First-principles data

At the DFT-r2SCAN level, Mn₂RuAl (F4̄3m, cubic) shows a density of electronic states at εF of 0.34 per eV per atom.

At the DFT-HSE06 level, MnSiPO (Pmc2₁, orthorhombic) shows a calculated energy band gap of 0.46 eV.

According to DFT-r2SCAN, TlIn₂F₇ (Cmmm, orthorhombic) has a distance to the convex hull of 0.0 meV atom⁻¹, an atomisation energy per atom of 3.97 eV atom⁻¹, a ρ_calc of 6.16 g/cm3 and an E_form (SOC) of -2.644 eV atom⁻¹.

According to r2SCAN+U, Ba5Mn3O12F (P63/m) has a Vzz(Mn) of -0.94 ×10²¹ V/m², an EFG asymmetry parameter η at the Mn site of 0.29, a Mn quadrupolar coupling magnitude of 7.46 MHz, a maximum manganese nuclear quadrupole resonance (NQR) frequency of 2.20 MHz, a Vzz(F) of 2.41 ×10²¹ V/m² and an EFG asymmetry parameter η at the F site of 0.00.

According to r2SCAN+rVV10, RbPtP (P6̄m2, hexagonal) has a bare intraband plasma frequency ħω_p of 5.80 eV, a minimum unscreened plasma energy over polarizations of 0.55 eV, a position of the lowest plasmon resonance of 3.10 eV, a transparency bandwidth above the plasmon resonance of 0.00 eV, a plasmonic quality factor −ε1/ε2 at 633 nm of 1.3 and a total solar absorptance of an opaque surface of 44 %.

According to DFT-r2SCAN, AgIn₃ (R3̄m, rhombohedral) has a spectral position of the reflectivity minimum of 670 nm and a reflectivity at the dip of 81 %.

According to DFT-r2SCAN, Sr₂Al₂GeO₇ (P2₁, monoclinic) has a mean Bader charge on strontium atoms of 1.66 e, a mean Bader charge on aluminum atoms of 2.56 e, a mean Bader charge on germanium atoms of 2.43 e and a mean Bader charge on oxygen atoms of -1.55 e.

At the DFT-r2SCAN level, La2Sn5 (Cmmm) shows a density of electronic states at εF of 0.37 per eV per atom.

At the r2SCAN+rVV10 level, Ba₂GePo₂S₂ (P2₁/m, monoclinic) shows a calculated energy band gap of 0.46 eV.

At the DFT-r2SCAN level, Ca₆InGa₂ (Immm, orthorhombic) shows a plasma frequency of 2.20 eV, a root-mean-square Fermi velocity of 2.83 ×10⁵ m/s, an interconnect figure of merit ρλ of 34.3 ×10⁻¹⁶ Ω m², a lowest free-carrier plasma energy of 1.79 eV, a largest intraband plasma frequency of 2.82 eV and a ρλ product along the best axis of 29.0 ×10⁻¹⁶ Ω m².

According to r2SCAN+rVV10, Sr₃Al₂Bi₄ (C2/c, monoclinic) has a stiffness coefficient c46 of -0.4 GPa.

At the DFT-r2SCAN level, FeNi9Si2 (P4/mmm) shows a ΔEf of -0.32 eV atom⁻¹.

At the DFT-r2SCAN level, Mg₃InGa₇ (Cmcm, orthorhombic) shows a spectral width of the indefinite-permittivity range of 0.00 eV and an average interband contribution to Im(ε) in the 800–2500 nm range of 87.

At the r2SCAN+U level, Ba₄Bi₃CuO₁₂ (I4/mmm, tetragonal) shows an electron occupation of the 3d subshell per copper atom of 9.3, an occupied Cu 3d band center relative to the Fermi level of -3.33 eV, an electron occupation of the 2p subshell per oxygen atom of 5.1 and an occupied O 2p band center relative to the Fermi level of -2.78 eV.

According to DFT-HSE06, ZnVMoO₄ (C2/c, monoclinic) has a maximum magnitude of the atomic-sphere moment μ(Mo) of 1.61 μB and a maximum magnitude of the atomic-sphere moment μ(V) of 1.54 μB.

According to r2SCAN+rVV10, RbAgBaI₄ (P2₁/m, monoclinic) has a Vzz(Rb) of -1.68 ×10²¹ V/m², an EFG asymmetry parameter η at the Rb site of 0.33, a Rb quadrupolar coupling magnitude of 5.43 MHz, a maximum rubidium nuclear quadrupole resonance (NQR) frequency of 2.77 MHz, a Vzz(Ag) of -2.24 ×10²¹ V/m² and an EFG asymmetry parameter η at the Ag site of 0.53.

At the DFT-r2SCAN level, Sc₄NCl₆ (Pbam, orthorhombic) shows a reflectivity for light of wavelength 450 nm of 13 %, a reflectivity for light of wavelength 550 nm of 37 %, a reflectivity for light of wavelength 633 nm of 29 % and a reflectivity for light of wavelength 650 nm of 28 %.

According to DFT-r2SCAN, Ti₅Sn₂ (C2/m, monoclinic) has a mean Bader charge on titanium atoms of 0.59 e and a mean Bader charge on tin atoms of -1.47 e.

According to DFT-r2SCAN, ScMgB₄ (P6/mmm, hexagonal) has a bare intraband plasma frequency ħω_p of 4.70 eV, a minimum unscreened plasma energy over polarizations of 3.71 eV, a position of the lowest plasmon resonance of 20.24 eV, a total solar absorptance of an opaque surface of 55 %, a fraction of daylight transmitted by a 10-nm-thick film of 44 % and a spectral width of the indefinite-permittivity range of 0.00 eV.

At the r2SCAN+rVV10 level, C₁₂H₁₄N₂O₂S (P2₁, monoclinic) shows an atomic volume of 8.9 Å3/atom.

According to DFT-HSE06, caesium hexafluorobismuthate (CsBiF₆) (R3̄, rhombohedral) has a calculated energy band gap of 5.40 eV.

At the DFT-r2SCAN level, AgAl₃ (P1̄, triclinic) shows a density of electronic states at εF of 0.32 per eV per atom.

According to DFT-r2SCAN, Ca3Mg7Cu4 (C2/m) has a ΔEf of -0.07 eV atom⁻¹.

At the DFT-r2SCAN level, YbAgO2 (R-3m) shows a CBM effective mass of 13.00 m0.

According to DFT-r2SCAN, Al₂GeSe (I4̄2d, tetragonal) has a shear modulus of 35.6 GPa, a modulus of elasticity of 89.8 GPa, a Poisson's ratio of 0.26, a ρ_calc of 3.60 g/cm3, a bulk modulus under hydrostatic loading of 62.9 GPa and an elastic anisotropy (universal index) of 0.56.

At the DFT-r2SCAN level, dithorium oxide phosphate (Th₂O(PO₄)₂) (Cmce, orthorhombic) shows a splitting of the top two valence bands of 0.00 eV.

According to DFT-r2SCAN, LaCuSeS (P21/c) has a splitting of the top two valence bands of 0.05 eV.

At the r2SCAN+rVV10 level, CsAlP₂SeS₆ (C2, monoclinic) shows a mean Bader charge on cesium atoms of 0.85 e, a mean Bader charge on aluminum atoms of 2.36 e, a mean Bader charge on phosphorus atoms of 1.42 e, a mean Bader charge on selenium atoms of -0.27 e and a mean Bader charge on sulfur atoms of -0.96 e.

At the DFT-r2SCAN level, Au₅AlSn₄ (P1̄, triclinic) shows a PDOS(EF) of gold 5d orbitals per eV per atom of Au of 0.084, a PDOS(EF) of aluminum 3p orbitals per eV per atom of Al of 0.37, a PDOS(EF) of tin 5s orbitals per eV per atom of Sn of 0.083 and a PDOS(EF) of tin 5p orbitals per eV per atom of Sn of 0.46.

At the DFT-r2SCAN level, La₄MnOS₆ (P6₃mc, hexagonal) shows an average Bader volume per La atom of 20.2 Å^3, an average Bader volume per Mn atom of 12.1 Å^3, an average Bader volume per O atom of 13.3 Å^3 and an average Bader volume per S atom of 27.1 Å^3.

According to r2SCAN+U, Rb₄K₂Fe₂O₅ (C2/m, monoclinic) has a total magnetic moment per atom of 0.00 μ_B/atom.

According to r2SCAN + spin-orbit coupling, CsBeAs (C2/m, monoclinic) has a spin-splitting energy ΔE (VB) of 0.00 meV, a k-linear spin-splitting coefficient of the valence band of 0.00 eV Å, a spin splitting of the conduction band of 0.00 meV and a conduction band spin splitting parameter αc of 0.00 eV Å.